Computed values

wurtzite gallium(III) nitride (space group P63mc, no. 186), nearest-neighbor Be_Ga–Mg_Ga pair, charge -1, spin 1/2, about C1 symmetry, nucleus: Ga with 4 N at 1.94 to 1.96 Å, 3.43 Å from the atom with the most spin
functional: r2SCAN on HSE06 geometries
⁶⁹Ga quadrupole coupling constant: -8.61 MHz
Voronoi spin population of the atom: -0.003 electrons